DFT results

Sc2PbZrO6 (R3)
functional: r2SCAN0
energy at which optical absorption first reaches 10 per micrometre: 5.815 eV
reflectance R at λ = 589 nm: 12.84 %
589 nm refractive index: 2.117
Im(ñ) at 589 nm: 0.000
193 nm refractive index: 2.631
Im(ñ) at 193 nm: 0.359